| Compound | Symmetry | Case | Method | Remark | Result |
|---|---|---|---|---|---|
| HfSiO₄ | No. 141 | defect pair of a Si antisite on the Hf site and an Y-for-Hf substitution (Si_Hf–Y_Hf), charge -2, spin 1/2, about C1 symmetry, nucleus: O with 2 Si at 1.65 to 1.74 Å and 1 Y at 2.32 Å, 1.74 Å from the atom with the most spin | PBEsol on HSE06 geometries | - | isotropic ¹⁷O hyperfine constant A_iso -28.0 MHz; anisotropic part b of the ¹⁷O hyperfine interaction (A∥ = a_iso + 2b) -7.24 MHz; electric quadrupole interaction constant eQV_zz/h of O-17 -4.14 MHz; local spin population from Voronoi analysis 0.044 electrons |
| α-Al₂O₃ | No. 167 | defect pair of a Cl-for-O substitution and a Si-for-Al substitution (Cl_O–Si_Al), charge +1, spin 1/2, about C1 symmetry, nucleus: O with 1 Si at 1.72 Å and 3 Al at 1.89 to 2.15 Å, 1.72 Å from the atom with the most spin | DD-PBE0 on HSE06 geometries | this charge is never the stable one | isotropic ¹⁷O hyperfine constant A_iso -65.6 MHz; anisotropic part b of the ¹⁷O hyperfine interaction (A∥ = a_iso + 2b) -7.02 MHz; local spin population from Voronoi analysis 0.044 electrons |
| monoclinic HfO2 | P21/c | Os on Hf's site, charge 0, spin 1, about C1 symmetry, nucleus: O with 1 Os at 2.09 Å and 3 Hf at 2.16 to 2.29 Å, 2.09 Å from the atom with the most spin | PBEsol on HSE06 geometries | - | isotropic ¹⁷O hyperfine constant A_iso -5.32 MHz; anisotropic part b of the ¹⁷O hyperfine interaction (A∥ = a_iso + 2b) 2.76 MHz; electric quadrupole interaction constant eQV_zz/h of O-17 -2.75 MHz; local spin population from Voronoi analysis 0.071 electrons |
| β-Ga₂O₃ | - | K-for-Ga substitution (K_Ga), charge +1, spin 3/2, on the Ga site with 4 O at a mean 1.84 Å, about C1 symmetry, nucleus: O with 2 Ga at 1.86 to 1.88 Å and 1 K at 2.31 Å, 3.84 Å from the atom with the most spin | PBEsol on HSE06 geometries | a lower, rearranged state exists | isotropic ¹⁷O hyperfine constant A_iso -12.5 MHz; anisotropic part b of the ¹⁷O hyperfine interaction (A∥ = a_iso + 2b) -29.7 MHz; local spin population from Voronoi analysis 0.575 electrons |